wurtzite GaN (space group P63mc), B on Ga's site next to Sn on Ga's site, charge +1, atom: Sn with 4 N at 2.04 to 2.08 Å, part of the defect
functional: HSE06 ΔSCF on r2SCAN geometries
remark: such values missed their lab check, which had only other elements
Sn 3d core-level binding energy shift relative to substitutional Sn on the Ga site in charge state +1: 0.00 eV